First-principles data

Within SevenNet-l3i5+D3(BJ) (machine-learned potential), LiZnSbO$_4$ in I-4, tetragonal is found to have a stiffness matrix element C44 of 31.76 GPa and a ν$_H$ of 0.368. Within GGA-PBEsol, TiVGe in I4/mmm, tetragonal is found to have a stiffness matrix element C33 of 324.9 GPa, a stiffness matrix element C44 of 85.52 GPa and a ν$_H$ of 0.327. Sc$_3$IrGa$_2$Al$_3$ in P-62m, hexagonal was studied in GGA-PBEsol, where its ΔH$_f$ equals -0.8 eV atom⁻¹. Within r2SCAN+D3(BJ), MgAl$_2$F$_8$ in C2/m, monoclinic (remark: doubtful) is found to have a ΔH$_f$ of -3.7 eV atom⁻¹.